DFT results

Q: What does r²SCAN+rVV10//rev-vdW-DF2 give for the reaction CH3CH2OH* → CH2CH2OH* + H* on Ru(0001) precovered with 11.8 F per nm² (1.02 nm² cell) (remark: the same calculation in rev-vdW-DF2 missed its lab check on clean surfaces' barriers; the barrier may be too high, as the path starts above the reactants' lowest state; any barrier to entering the layer is left out)?
A: The TS energy vs. gas-phase reactant is -0.10 eV.

Q: What does rev-vdW-DF2 give for the reaction MoCp2Cl2* → MoCp2Cl* + Cl* on Mo(110) precovered with 3.4 C2H5 per nm² (1.75 nm² cell) (remark: this method missed its lab check on clean surfaces' barriers; any barrier to entering the layer is left out)?
A: The TS energy vs. gas-phase reactant is -2.09 eV.